Calculations on triclinic C<sub>7</sub>H<sub>11</sub>NO<sub>5</sub> (space group P-1) with r2SCAN+rVV10 yield a m<sub>e</sub>* (DOS) of 9.4 mₑ, an effective density of states in the conduction band at 300 K of 7.2e+20 cm⁻³, a splitting between the lowest and second-lowest conduction bands of 0.39 eV, a hole eff. mass of 9.2 mₑ, a density-of-states mass m<sub>d</sub>* for holes of 12 mₑ and a valence-band effective DOS at 300 K of 1e+21 cm⁻³.
Calculations on monoclinic vanadium ditelluride with r2SCAN+rVV10 yield a calculated density of 6.53 g/cm³.
With DFT-r2SCAN, we obtain for tetragonal MgCdSi<sub>2</sub>As<sub>4</sub> (space group I-4) an ab-plane effective electron mass of 0.27 mₑ and an electron m* (∥ c) of 0.48 mₑ.
With r2SCAN+rVV10, we obtain for RbKZn2AsP (space group P3m1) a formation enthalpy of -0.6 eV per atom.
Calculations on Rb2B2S5 (space group Pnma) with DFT-HSE06 yield a calculated band gap of 3.9 eV.
With DFT-r2SCAN, we obtain for trigonal Ba<sub>4</sub>Cr<sub>2</sub>NbS<sub>9</sub> (space group P321) a formation enthalpy of -1.8 eV per atom.
With r2SCAN+rVV10, we obtain for orthorhombic Sr<sub>3</sub>ScP<sub>3</sub> (space group Pnma) a B<sub>0</sub> of 47 GPa.
With DFT-r2SCAN, we obtain for trigonal LaScNi<sub>2</sub>Sn<sub>2</sub> (space group P-3m1) a Re(ε) at 633 nm of 4.8 and a dielectric loss factor ε″ at 633 nm wavelength of 12.